Q: What does r2SCAN give for W5Ni (space group Cmmm, orthorhombic)?
A: The electronic DOS in a window of about ±0.2 eV centered on the Fermi energy is 0.604 states/eV per atom.

Task: estimate the rSCAN result for Pd5Ag2Te (space group I4mm, tetragonal) (uniaxial strain ∥ [001]: +2.4%, transverse dimensions constant).
Answer: electronic DOS in a window of about ±0.2 eV centered on the Fermi energy 0.429 states/eV per atom

Q: What does WC give for Ir4MgZnHf2 (space group I4/mmm, tetragonal)?
A: The electronic DOS in a window of about ±0.2 eV centered on the Fermi energy is 0.160 states/eV per atom.

Task: estimate the LDA result for Cd2Pd6B (space group Fm-3m).
Answer: electronic DOS in a window of about ±0.2 eV centered on the Fermi energy 0.311 states/eV per atom

Q: What does PBEsol give for YTi2N3 (space group I4/mmm, tetragonal) (remark: doubtful: the average over energy may be far from the value at the Fermi level itself, and can even change the other way)?
A: The electronic DOS in a window of about ±0.2 eV centered on the Fermi energy is 0.401 states/eV per atom.

Task: estimate the PBEsol result for B5N2P2Sb (space group R3m, rhombohedral) (remark: doubtful).
Answer: electronic DOS in a window of about ±0.2 eV centered on the Fermi energy 0.138 states/eV per atom

Q: What does HSEsol give for TiFePd2 (space group I4/mmm)?
A: The electronic DOS in a window of about ±0.2 eV centered on the Fermi energy is 0.411 states/eV per atom, the degree of spin polarisation around EF is -19.58 %, the shear modulus (VRH average) is 79.28 GPa, the E_VRH is 207.9 GPa, the C11 is 234.7 GPa and the C12 is 162.4 GPa.

Q: What does r2SCAN give for Fe3GeO4 (space group I-42m, tetragonal) (remark: not the ground state)?
A: The electronic DOS in a window of about ±0.2 eV centered on the Fermi energy is 0.358 states/eV per atom, the degree of spin polarisation around EF is -100 % and the maximum local spin moment is 3.609 μB.

Q: What does PBEsol give for CaAuAs (space group P-6m2, hexagonal) (uniaxial strain ∥ [1-100]: +2.4%, transverse dimensions constant)?
A: The electronic DOS in a window of about ±0.2 eV centered on the Fermi energy is 0.293 states/eV per atom, the Fermi-surface average of vF is 4.305 10⁵ m/s, the elastic strain energy is 5.691 meV/atom and the uniaxial stress σ (positive in tension) is 3.347 GPa.

Q: What does optPBE-vdW give for PdPt (space group Amm2, orthorhombic) (in the NiPt lattice)?
A: The electronic DOS in a window of about ±0.2 eV centered on the Fermi energy is 1.763 states/eV per atom.

Task: estimate the WC result for ScAu4Sn (space group F-43m).
Answer: electronic DOS in a window of about ±0.2 eV centered on the Fermi energy 0.496 states/eV per atom

Task: estimate the HSE06+D3(BJ) result for Ca4PdCuZn2 (space group P-6m2).
Answer: electronic DOS in a window of about ±0.2 eV centered on the Fermi energy 0.531 states/eV per atom

Task: estimate the AM05 result for NbRhCo4 (space group F-43m) (spins tetrahedral).
Answer: electronic DOS in a window of about ±0.2 eV centered on the Fermi energy 2.321 states/eV per atom, maximum local spin moment 0.003 μB and ΔE with respect to the parallel-spin start 63.51 meV per Co atom

Task: estimate the mBEEF result for HoAs2O4I (space group P4/mmm, tetragonal).
Answer: electronic DOS in a window of about ±0.2 eV centered on the Fermi energy 0.040 states/eV per atom, degree of spin polarisation around EF 0.38 % and maximum local spin moment 3.822 μB

Task: estimate the rMS-RPBEl result for TiAg2Al (space group P4/mmm, tetragonal).
Answer: electronic DOS in a window of about ±0.2 eV centered on the Fermi energy 0.543 states/eV per atom, Fermi-surface average of vF 5.399 10⁵ m/s, degree of spin polarisation around EF 10.57 % and maximum local spin moment 0.867 μB

Task: estimate the OFR2 result for Ta2SiSeTe (space group P3m1, trigonal) (uniaxially strained by +1% along [1-100]).
Answer: electronic DOS in a window of about ±0.2 eV centered on the Fermi energy 0.275 states/eV per atom

Q: What does r2SCAN give for CuInSn (space group R-3m, rhombohedral)?
A: The electronic DOS in a window of about ±0.2 eV centered on the Fermi energy is 0.355 states/eV per atom.

Task: estimate the vdW-DF-cx result for ZrTa3C4 (space group C2/m, monoclinic) (uniaxially strained by -1.6% along [100]).
Answer: electronic DOS in a window of about ±0.2 eV centered on the Fermi energy 0.299 states/eV per atom

Q: What does r²SCAN-L give for Sb2InSn (space group P4/mmm, tetragonal) (ε_biax = -1% in the (001) plane) (remark: doubtful: the k-mesh, or the interpolation on it, may be too coarse)?
A: The electronic DOS in a window of about ±0.2 eV centered on the Fermi energy is 0.524 states/eV per atom and the Fermi-surface average of vF is 8.162 10⁵ m/s.

Task: estimate the PBEsol result for Rh2Al3 (space group P-3m1).
Answer: electronic DOS in a window of about ±0.2 eV centered on the Fermi energy 0.574 states/eV per atom

Task: estimate the PBEsol result for Hf4AlC2As (space group P-6m2, hexagonal).
Answer: electronic DOS in a window of about ±0.2 eV centered on the Fermi energy 0.433 states/eV per atom

Q: What does sX-LDA give for LaLi3Al2 (space group P6/mmm, hexagonal) (uniaxial strain ∥ [11-20]: +1%, transverse dimensions constant) (remark: doubtful: the cells may differ in a second way, such as a distortion that only some of them made, so their differences needn't come from the stated change)?
A: The electronic DOS in a window of about ±0.2 eV centered on the Fermi energy is 0.647 states/eV per atom.

Q: What does BEEF-vdW give for ZnP2 (space group R3m, rhombohedral) (+1% (11-20) biaxial strain, out-of-plane dimension fixed)?
A: The electronic DOS in a window of about ±0.2 eV centered on the Fermi energy is 0.361 states/eV per atom and the Fermi-surface average of vF is 8.534 10⁵ m/s.

Q: What does r²SCAN+D3(BJ) give for CuBi (space group Pmma, orthorhombic) (ε_biax = -1% in the (001) plane) (remark: doubtful)?
A: The electronic DOS in a window of about ±0.2 eV centered on the Fermi energy is 0.296 states/eV per atom.